Simulation summary

Crystal	Case	Theory	Remark	Elastic constant C44 [GPa]	Elastic constant C55 [GPa]	Elastic constant C66 [GPa]
polar orthorhombic (Pca21) Hf0.5Zr0.5O2 with Sc on 6.25% of the cation sites and compensating vacancies on 1.56% of the O sites	(111) film, +2% biaxial strain, Hf15Zr15Sc2O63 SQS cell, single domain, axis 1 = long axis, axis 3 ∥ P (fluorite reference)	DFT (LDA)	not checked against measurements	76	70	107